First-principles data

compound	space group	theory	result
Ti6AuSn	Pm-3	r²SCAN	average QTAIM charge of Ti 0.72 e; average QTAIM charge of Au -2.54 e; average QTAIM charge of Sn -1.79 e
Pm₄N₂S₃	C2/m, #12	r²SCAN	average QTAIM charge of Pm 1.92 e; average QTAIM charge of N -1.75 e; average QTAIM charge of S -1.40 e
Ti4Co3Cu	Pmmm	r²SCAN	average QTAIM charge of Ti 1.31 e; average QTAIM charge of Co -1.34 e; average QTAIM charge of Cu -1.21 e
La₂RuAg	Amm2, #38	r²SCAN	average QTAIM charge of La 1.17 e; average QTAIM charge of Ru -1.26 e; average QTAIM charge of Ag -1.09 e
B2 ErZn	-	r²SCAN	average QTAIM charge of Er 1.37 e; average QTAIM charge of Zn -1.37 e
Hf₂TaN₄	Fd3̄m, #227	r²SCAN	average QTAIM charge of Hf 2.33 e; average QTAIM charge of Ta 2.48 e; average QTAIM charge of N -1.78 e
CH₂ClF	P2₁, #4	r²SCAN+rVV10	average QTAIM charge of C 0.69 e; average QTAIM charge of H 0.13 e; average QTAIM charge of Cl -0.26 e; average QTAIM charge of F -0.68 e
Ba₂As₃O₆Br	P2₁/m, #11	r²SCAN	average QTAIM charge of Ba 1.64 e; average QTAIM charge of As 1.72 e; average QTAIM charge of O -1.28 e; average QTAIM charge of Br -0.79 e
RbAgReBr₆	P3̄1c, #163	r²SCAN+rVV10	average QTAIM charge of Rb 0.86 e; average QTAIM charge of Ag 0.54 e; average QTAIM charge of Re 1.51 e; average QTAIM charge of Br -0.48 e
Sr₂Mg₆Zn₃	P6̄2m, #189	r²SCAN	average QTAIM charge of Sr 1.33 e; average QTAIM charge of Mg 0.76 e; average QTAIM charge of Zn -2.41 e
Ti2AsSe6	C2/m	r²SCAN+rVV10	average QTAIM charge of Ti 1.71 e; average QTAIM charge of As 0.67 e; average QTAIM charge of Se -0.68 e
YSc₄Pd₅	P4/mmm, #123	r²SCAN	average QTAIM charge of Y 1.62 e; average QTAIM charge of Sc 1.60 e; average QTAIM charge of Pd -1.60 e
Pd₅HgSe	P4/mmm, #123	r²SCAN	average QTAIM charge of Pd 0.00 e; average QTAIM charge of Hg 0.13 e; average QTAIM charge of Se -0.11 e
NaGaP₂Se₆	P3̄1c, #163	r²SCAN+rVV10	average QTAIM charge of Na 0.84 e; average QTAIM charge of Ga 1.09 e; average QTAIM charge of P 0.38 e; average QTAIM charge of Se -0.45 e
C₇H₁₂Li₂O₁₁S	P1̄, #2	r²SCAN+rVV10	average QTAIM charge of Li 0.91 e; average QTAIM charge of H 0.54 e; average QTAIM charge of C 0.39 e; average QTAIM charge of O -1.32 e; average QTAIM charge of S 3.38 e
Ba4Bi3ScO12	Im-3m	r²SCAN	average QTAIM charge of Ba 1.60 e; average QTAIM charge of Bi 2.36 e; average QTAIM charge of Sc 2.10 e; average QTAIM charge of O -1.30 e